Formula  Symmetry  System  Functional  Remark  Result
cubic Ni3Si  Pm-3m  Na_Ni  r²SCAN  -  Bader charge of Na 0.73 e; magnetic moment of Na 0 μB; relaxation volume 7.4 Å³; shortest Na-Ni distance 2.50 Å; shortest Na-Si distance 2.60 Å
monoclinic HfO2  P21/c  Ag_Hf, charge +2, spin 1/2, about C1 symmetry, nucleus: O with 3 Hf at 2.06 to 2.11 Å, 2.61 Å from the atom with the most spin  HSE  -  net p spin on the atom (in its PAW sphere) 0.083 electrons
activated complex of the bimolecular gas-phase abstraction in which HfI4 and GeH3 react to form HfI3 and GeH3I  -  doublet-state reaction  ωB97X-D3(BJ)  -  Hf-I distance (breaking bond) 2.89 Å; Hf-I Mayer bond order (breaking bond) 0.54; Ge-I distance (forming bond) 2.53 Å; Ge-I Mayer bond order (forming bond) 0.88
Cl on O's site in amorphous In-Ga-Zn oxide (In:Ga:Zn = 5:1:6)  -  at an O site originally bonded to In at 2.14 Å, In at 2.20 Å, In at 2.21 Å  DD-PBE0  a learned potential made the glass; not checked against measurements; one site in one model; includes a lasting rearrangement of the glass  Fermi level, counted upwards from the conduction band minimum, at which the ion takes two electrons and parts into a neutral O vacancy and a distant ion (charge +1) 0.13 eV
α-quartz SiO2(0001) with 9.7 geminal silanols per nm², after 6.3 exchanges per nm² of OH for Cl  -  one impact of a neutral 25 eV Ar atom, incident along the normal, aimed at a point 0.1 Å from the highest Si atom, on a line that passes 1.97 Å from Cl 2.7 Å above the top and 1.32 Å from H 1.7 Å above the top, slab at 0 K  r2SCAN molecular dynamics  one trajectory, not a mean  greatest depth of the Ar (below the host's highest atom, negative above it) -0.56 Å; closest approach of the projectile to any Cl atom 1.81 Å; closest approach of the projectile to any H atom 2.03 Å; closest approach of the projectile to any O atom 2.16 Å; closest approach of the projectile to any Si atom 2.00 Å
hydroxylated wurtzite ZnO(0001), with 5.6 bridging OH per nm²  -  surface Zn atom (bonded to 4 O, and to F of the adsorbate; 1.1 Å below the adsorbate-free surface's top heavy atom) beside intact adsorbed ClF3, coverage 0.92 per nm²  r2SCAN ΔSCF on r2SCAN+rVV10 geometries  its lab check passed, but had no case like this; the slab has an unscreened polarization field; partly dissociated, with a bond stretched by over 18%; the slab's own field lowers the top's lines by roughly 0.2 eV against the substrate's; at best metastable, as a reacted form is lower; a bond of the surface opens  core-level Zn 2p3/2 binding-energy shift (relative to the substrate's own line) 0.26 eV; initial-state part of the Zn 2p3/2 shift (relative to the substrate's own line) -0.14 eV
bare m-ZrO2(-111) surface  -  ligand transfer O* + COF2 → O-COF* + F*, which hands F to a top Zr atom (originally bonded to 6 O), surface unit cell of 1.33 nm²  rev-vdW-DF2//r2SCAN+rVV10  not checked against measurements; a higher saddle may lie on the way; a lower path may exist; the ligand ends on another atom; the saddle covers only a later part of the step; the saddle covers only part of the step  reverse barrier 1.25 eV
in-diffusion of F at Si/Ti-terminated C54-TiSi2(131)  -  axes a < b < c, the most weakly bound atom of an adsorbed layer of 5.4 F atoms/nm² (4 per cell), with the others left on the surface, from its most stable site on the surface to that up to 2.15 Å deep  rev-vdW-DF2  not checked against measurements; the saddle leads to a state with a displaced host atom  overall barrier (without zero-point energy) 2.49 eV; zero-point correction to the barrier -0.01 eV; rate prefactor (300 °C) 2.9e+12 s⁻¹